Pt4CuAl10 (space group I4/mmm), neutral Pt vacancy (site 1 of 2), 30-atom cell, from the pure elements by PBE → formation enthalpy 3.69 eV
hexagonal CsYO2 (space group P6_3/mmc), neutral interstitial Li atom, vs. pure elements, 32 atoms/cell by PBEsol → formation enthalpy 1.26 eV